First-principles data

compound & symmetry & system & method & remark & metastable transition level (5-/6-) above Ev [eV] \\
\hline
polar orthorhombic HfO2 & Pca2_1, No. 29 & Ta_Hf–Si_Hf complex & r2SCAN & some electrons of Si_Hf–Ta_Hf(-6) may be the host's own; Si_Hf–Ta_Hf(-6) may not be converged; the host may rearrange around Si_Hf–Ta_Hf(-6) & 4.94 \\